Calculations on an iron-for-molybdenum substitution (Fe_Mo) in TiNbMo2 in P4/mmm (1 of 16 replaced) with r2SCAN+rVV10 yield a density of electronic states g(E) within roughly 0.4 eV on either side of the Fermi level of 1.071 states/eV per atom.